DFT (PBEsol) run on TlLi₂AsSe₃S in No. 8 finished: formation energy = -0.57 eV per atom
AM05 run on LiNaK₄B₂P₄ in No. 8 finished: formation energy = -0.35 eV per atom
PET-MAD-S 1.6 (machine-learned potential) run on Li₃Au₄ in No. 71 finished: formation energy = -0.48 eV per atom
optB88-vdW run on Ru₅VTa₂ in No. 55 (remark: doubtful: it includes the strain energy of another functional's geometry) finished: formation energy = -0.35 eV per atom
vdW-DF run on Mo₂WTiSe₄Te₄ in No. 8 (remark: doubtful: it includes the strain energy of another functional's geometry) finished: formation energy = -0.38 eV per atom
SCAN+rVV10 run on SnPb3Se2Te2 in Fmm2 finished: formation energy = -0.40 eV per atom
MS-B86bl run on Al₂Ag₃Cu₃Ni₂ in No. 6 (remark: doubtful: it includes the strain energy of another functional's geometry) finished: formation energy = 0.08 eV per atom
PET-OMAD-S (machine-learned potential) run on Ag₄Sr₄Te₃SBr₄ in No. 107 finished: formation energy = -1.25 eV per atom